When the (010) monoclinic Rb2SrSn2Se4 surface (C2/m, monoclinic) (6.3 Å thick film) is calculated with r²SCAN, the electron affinity (EA) is 2.60 eV.
We ran HSE03 on the (11-20) hexagonal ScNbC2 surface (P6_3/mmc, hexagonal) (8.0 Å thick film) and found that its work function is 3.51 eV.
When a two-dimensional structure of monoclinic Mo2S3Te (C2/m, monoclinic) (N = 2 layers) is calculated with DFT-LDA (remark: doubtful), the conduction-band effective mass is 0.65 m₀.
When the (11-20) rhombohedral SrMgZn2 surface (R-3m, rhombohedral) (9.2 Å thick film) is calculated with r²SCAN, the work function is 3.46 eV.
When hexagonal MgCd3B8 (P6/mmm, hexagonal) is calculated with SevenNet-0 (machine-learned potential), the average volume per atom is 10.7 A^3/atom.
We ran GGA-PBEsol on a Ti(Sc) center in cubic ScCu5 (F-43m, cubic) (1/4 substitution) and found that its substitution energy is 0.86 eV.
We ran HSE on the (010) surface of PbSnS2 (C2/m) (8.2 Å film) and found that its theoretical direct gap Eg,dir is 1.999 eV.
When the (001) orthorhombic BaCaPb surface (Pnma, orthorhombic) (9.6 Å thick film) is calculated with r²SCAN, the average distance from each atom to its closest neighbor is 3.307 Å, the separation of the film's two opposite outermost atomic planes is 8.435 Å and the shortest interatomic distance is 3.184 Å.
We ran rev-vdW-DF2 on Ti2Ta (P6/mmm) and found that its density of states N(E) averaged over approximately EF ± 0.2 eV is 1.348 states/eV per atom and its ⟨vF⟩ is 2.767 10⁵ m/s.
We ran HSE on the (110) orthorhombic KHS surface (Pmc2_1, orthorhombic) (4.1 Å thick film) and found that its theoretical direct gap Eg,dir is 3.854 eV.
When monoclinic Pb3SSe2 (C2/c, monoclinic) is calculated with SevenNet-l3i5 (machine-learned potential), the average volume per atom is 29.1 A^3/atom.
We ran GGA-PBEsol on Ag substituting for Pt (next to 12 Pt) in Pt7Cu (Fm-3m) (1 in 28) and found that its density of states N(E) averaged over approximately EF ± 0.4 eV is 1.127 states/eV per atom.